According to r2SCAN, CuNi2Sn (P4/mmm) has a computed band gap of 0.00 eV.
At the AM05 level, La2OCl (R-3m, no. 166) shows an average volume per atom of 20.1 Å^3/atom.
According to r2SCAN+D4, Mg2SrO3 (Immm, no. 71) has a lowest q = 0 optical phonon frequency ν_opt (minus sign if imaginary) of 115.2 cm-1, a direction-averaged optical dielectric constant of 3.273 and an isotropically averaged refractive index n(λ → ∞) of 1.809.
At the PBEsol+U level, PbNiCu2O4 (P2/m, no. 10) (remark: not the ground state) shows a largest local spin magnetic moment μ_spin of 1.785 μ_B.
According to HSE06, hawleyite (CdS) has a computed band gap of 1.90 eV. Experimentally, it has a band gap of 2.42 eV (sphalerite, 298 K).
According to HSE06, SnY2La (P4/mmm, no. 123) has a computed band gap of 0.00 eV.
According to r2SCAN, NbAg2Cu (P4/mmm) (on the lattice of NbRu2Cu) has a ⟨dNN⟩ of 2.673 Å and an average of the 12 shortest interatomic distances from the Ag site of 2.708 Å.
According to rVV10, Ta2SrBa3O9 (P-3m1, no. 164) (+2% biaxial strain parallel to (0001)) has a computed minimum direct band gap of 3.402 eV.
At the LDA level, Hg2MgS3 (P3m1, no. 156) (remark: doubtful: it includes the strain energy of another functional's geometry) shows a formation energy per atom of -0.65 eV atom⁻¹.
At the r2SCAN level, Pb3SnSeTe3 (P4/mmm) (+1% biaxial strain in the (001) plane) (remark: without LO-TO splitting) shows an ω_max(Γ) of 120 cm-1.
According to BEEF-vdW, AgAuRb2Se2 (C2/m, no. 12) has a computed minimum direct band gap of 1.711 eV.
At the LDA level, AlGaBP3 (C222_1, no. 20) shows an electron effective mass of 0.35 m₀.